Compound & System & Method & Remark & Long-range migration barrier from the deepest site (charge +1) [eV] \\
\hline
low-density a-InGaZnO$_{4}$ (5.24 g/cm³) with interstitial H & simulation cell of 168 atoms, sample ID 1 & HSE06 & a learned potential made the glass; the activation energy is too high, to judge by measurements & 1.21 \\